Calculations on indium replacing zinc (InZn) in Sn3ZnZr5 [P6_3/mcm, hexagonal] (substitution level 1/4) with GGA-PBEsol yield a N(E) within ~0.4 eV of E_F of 0.699 states/eV per atom.
With r²SCAN, we obtain for a neutral vacancy on the niobium sublattice (VNb) in Nb3C2 [R-3c, rhombohedral] (40-site supercell) a N(E) within ~0.4 eV of E_F of 0.399 states/eV per atom.